DFT results

Cr1 O6 Sc3 (No. 148) by r2SCAN+U -> 1D u_rms(Sc) at 0 K 0.039 Å, 1D u_rms(Cr) at 0 K 0.035 Å, 1D u_rms(O) at 0 K 0.052 Å
Ag6TeO6 (R-3) by DFT (r2SCAN) -> 1D u_rms(Ag) at 0 K 0.050 Å, 1D u_rms(Te) at 0 K 0.033 Å, 1D u_rms(O) at 0 K 0.060 Å
NaCdAlF6 (Pnma) by DFT (r2SCAN) -> 1D u_rms(Na) at 0 K 0.069 Å, 1D u_rms(Cd) at 0 K 0.039 Å, 1D u_rms(Al) at 0 K 0.045 Å, 1D u_rms(F) at 0 K 0.064 Å
In1 S3 Y1 (No. 11) by r2SCAN+rVV10 -> 1D u_rms(Y) at 0 K 0.042 Å, 1D u_rms(In) at 0 K 0.044 Å, 1D u_rms(S) at 0 K 0.056 Å
copper chromium diselenide (No. 160) by DFT (r2SCAN) -> 1D u_rms(Cu) at 0 K 0.054 Å, 1D u_rms(Cr) at 0 K 0.043 Å, 1D u_rms(Se) at 0 K 0.040 Å
Fe3 O10 P2 (No. 14) by r2SCAN+U -> 1D u_rms(Fe) at 0 K 0.040 Å, 1D u_rms(P) at 0 K 0.039 Å, 1D u_rms(O) at 0 K 0.059 Å
Li1 O12 P4 Sm1 (No. 15) by DFT (r2SCAN) -> 1D u_rms(Li) at 0 K 0.083 Å, 1D u_rms(Sm) at 0 K 0.032 Å, 1D u_rms(P) at 0 K 0.041 Å, 1D u_rms(O) at 0 K 0.059 Å
Pt2 S3 Tl1 (No. 164) by DFT (r2SCAN) -> 1D u_rms(Tl) at 0 K 0.044 Å, 1D u_rms(Pt) at 0 K 0.032 Å, 1D u_rms(S) at 0 K 0.048 Å
Cl2 In2 O5 Ra3 (No. 139) by DFT (r2SCAN) -> 1D u_rms(Ra) at 0 K 0.034 Å, 1D u_rms(In) at 0 K 0.033 Å, 1D u_rms(O) at 0 K 0.065 Å, 1D u_rms(Cl) at 0 K 0.059 Å
Ba1 Ca2 O5 Rh1 (No. 71) by DFT (r2SCAN) -> 1D u_rms(Ba) at 0 K 0.037 Å, 1D u_rms(Ca) at 0 K 0.045 Å, 1D u_rms(Rh) at 0 K 0.029 Å, 1D u_rms(O) at 0 K 0.060 Å
quadruple perovskite NdCu3Fe4O12 by r2SCAN+U -> 1D u_rms(Nd) at 0 K 0.032 Å, 1D u_rms(Cu) at 0 K 0.036 Å, 1D u_rms(Fe) at 0 K 0.038 Å, 1D u_rms(O) at 0 K 0.053 Å
C1 Cl3 Gd3 (No. 214) by DFT (r2SCAN) -> 1D u_rms(Gd) at 0 K 0.034 Å, 1D u_rms(C) at 0 K 0.064 Å, 1D u_rms(Cl) at 0 K 0.054 Å
YOCl (R-3m) by r2SCAN+rVV10 -> 1D u_rms(Y) at 0 K 0.036 Å, 1D u_rms(O) at 0 K 0.054 Å, 1D u_rms(Cl) at 0 K 0.054 Å
Hf2 S6 Zr1 (No. 12) by r2SCAN+rVV10 -> 1D u_rms(Hf) at 0 K 0.035 Å, 1D u_rms(Zr) at 0 K 0.042 Å, 1D u_rms(S) at 0 K 0.049 Å
Ge1 Te4 Zr1 (No. 36) by r2SCAN+rVV10 -> 1D u_rms(Zr) at 0 K 0.037 Å, 1D u_rms(Ge) at 0 K 0.043 Å, 1D u_rms(Te) at 0 K 0.040 Å
Ba1 H3 N3 Na1 O6 P3 (No. 12) by DFT (r2SCAN) -> 1D u_rms(Na) at 0 K 0.074 Å, 1D u_rms(Ba) at 0 K 0.038 Å, 1D u_rms(P) at 0 K 0.045 Å, 1D u_rms(O) at 0 K 0.064 Å, 1D u_rms(N) at 0 K 0.058 Å, 1D u_rms(H) at 0 K 0.139 Å
c-zirconium(IV) nitride by DFT (r2SCAN) -> 1D u_rms(Zr) at 0 K 0.033 Å, 1D u_rms(N) at 0 K 0.052 Å
Al1 Na3 P2 (No. 72) by DFT (r2SCAN) -> 1D u_rms(Na) at 0 K 0.078 Å, 1D u_rms(Al) at 0 K 0.053 Å, 1D u_rms(P) at 0 K 0.055 Å
Cl2 Cu3 O4 Sr2 (No. 139) by DFT (r2SCAN) -> 1D u_rms(Sr) at 0 K 0.043 Å, 1D u_rms(Cu) at 0 K 0.042 Å, 1D u_rms(O) at 0 K 0.061 Å, 1D u_rms(Cl) at 0 K 0.062 Å
cesium hexafluoroplatinate(IV) (No. 164) by DFT (r2SCAN) -> 1D u_rms(Cs) at 0 K 0.047 Å, 1D u_rms(Pt) at 0 K 0.035 Å, 1D u_rms(F) at 0 K 0.070 Å
Ca2Si5N8 (Cc) by DFT (r2SCAN) -> 1D u_rms(Ca) at 0 K 0.050 Å, 1D u_rms(Si) at 0 K 0.039 Å, 1D u_rms(N) at 0 K 0.052 Å
copper zinc silicon selenide (No. 31) by DFT (r2SCAN) -> 1D u_rms(Cu) at 0 K 0.053 Å, 1D u_rms(Zn) at 0 K 0.049 Å, 1D u_rms(Si) at 0 K 0.048 Å, 1D u_rms(Se) at 0 K 0.042 Å
Ba1 O8 Pt1 V2 (No. 147) by DFT (r2SCAN) -> 1D u_rms(Ba) at 0 K 0.042 Å, 1D u_rms(Pt) at 0 K 0.028 Å, 1D u_rms(V) at 0 K 0.038 Å, 1D u_rms(O) at 0 K 0.061 Å
B1 Ga1 Mn1 (No. 65) by DFT (r2SCAN) -> 1D u_rms(Mn) at 0 K 0.038 Å, 1D u_rms(Ga) at 0 K 0.044 Å, 1D u_rms(B) at 0 K 0.055 Å
MnZr2TaO8 (C2/m) by r2SCAN+U -> 1D u_rms(Mn) at 0 K 0.039 Å, 1D u_rms(Zr) at 0 K 0.035 Å, 1D u_rms(Ta) at 0 K 0.028 Å, 1D u_rms(O) at 0 K 0.056 Å
BaCaSn (Pnma) by DFT (r2SCAN) -> 1D u_rms(Ba) at 0 K 0.045 Å, 1D u_rms(Ca) at 0 K 0.056 Å, 1D u_rms(Sn) at 0 K 0.043 Å
TmCuW2O8 (P2/c) by DFT (r2SCAN) -> 1D u_rms(Tm) at 0 K 0.033 Å, 1D u_rms(Cu) at 0 K 0.053 Å, 1D u_rms(W) at 0 K 0.029 Å, 1D u_rms(O) at 0 K 0.057 Å
F4 In1 Li1 (No. 60) by DFT (r2SCAN) -> 1D u_rms(Li) at 0 K 0.085 Å, 1D u_rms(In) at 0 K 0.035 Å, 1D u_rms(F) at 0 K 0.063 Å
Ba4 Co1 Nb1 O8 (No. 65) by r2SCAN+U -> 1D u_rms(Ba) at 0 K 0.036 Å, 1D u_rms(Co) at 0 K 0.039 Å, 1D u_rms(Nb) at 0 K 0.032 Å, 1D u_rms(O) at 0 K 0.061 Å
CoNi7Si8 (P-1) by DFT (r2SCAN) -> 1D u_rms(Co) at 0 K 0.037 Å, 1D u_rms(Ni) at 0 K 0.039 Å, 1D u_rms(Si) at 0 K 0.046 Å
Ba2 Fe3 O8 Y1 (No. 123) by r2SCAN+U -> 1D u_rms(Ba) at 0 K 0.034 Å, 1D u_rms(Y) at 0 K 0.036 Å, 1D u_rms(Fe) at 0 K 0.039 Å, 1D u_rms(O) at 0 K 0.057 Å
Cl2 Hg3 Se2 (No. 199) by r2SCAN+rVV10 -> 1D u_rms(Hg) at 0 K 0.045 Å, 1D u_rms(Se) at 0 K 0.047 Å, 1D u_rms(Cl) at 0 K 0.067 Å